We ran harmonic transition-state theory on optB88-vdW//rev-vdW-DF2 on the bond scission of adsorbed CH3C(C)C(C)CH2 that gives CH3C(C)C(C)CH* and H* on ruthenium (10-11) (remark: the same calculation in rev-vdW-DF2 missed its lab check on barriers) and found that its log10 of the forward rate constant in s⁻¹ (200 °C) is 6.1, its log10 of the forward rate constant in s⁻¹ (300 °C) is 7.4, its log10 of the forward rate constant in s⁻¹ (400 °C) is 8.3 and its log10 of the backward rate constant in s⁻¹ (300 °C, per site at unit coverages) is 7.3.
When the bond scission of adsorbed SiH(CH3)3 that gives Si(CH3)3* and H* on molybdenum (110) is calculated with harmonic transition-state theory on optB88-vdW//rev-vdW-DF2 (remark: the same calculation in rev-vdW-DF2 missed its lab check on barriers; the path may rise further; it probably has a faster way to split; only an estimate, as no saddle converged), the log10 of the forward rate constant in s⁻¹ (200 °C) is 9.2, the log10 of the forward rate constant in s⁻¹ (300 °C) is 9.6, the log10 of the forward rate constant in s⁻¹ (400 °C) is 9.8, the log10 of the backward rate constant in s⁻¹ (300 °C, per site at unit coverages) is -0.4 and the log10 of the reaction probability per collision from the gas (300 °C) is -2.0.
When the reaction Ir(EtCp)(chd)* → Ir(EtCp)* + chd* on Ir(211) (chd: 1,3-cyclohexadiene) is calculated with harmonic transition-state theory on RPBE//rev-vdW-DF2 (remark: no saddle was found on the path), the log10 of the forward rate constant in s⁻¹ (200 °C) is 7.9, the log10 of the forward rate constant in s⁻¹ (300 °C) is 9.0, the log10 of the forward rate constant in s⁻¹ (400 °C) is 9.8, the log10 of the backward rate constant in s⁻¹ (300 °C, per site at unit coverages) is -6.7 and the log10 of the reaction probability per collision from the gas (300 °C) is 0.0.
When the bond scission of adsorbed CFO that gives CF* and O* on rhodium (111) is calculated with harmonic transition-state theory on RPBE//rev-vdW-DF2, the log10 of the forward rate constant in s⁻¹ (200 °C) is -5.0, the log10 of the forward rate constant in s⁻¹ (300 °C) is -2.0, the log10 of the forward rate constant in s⁻¹ (400 °C) is 0.2 and the log10 of the backward rate constant in s⁻¹ (300 °C, per site at unit coverages) is -2.3.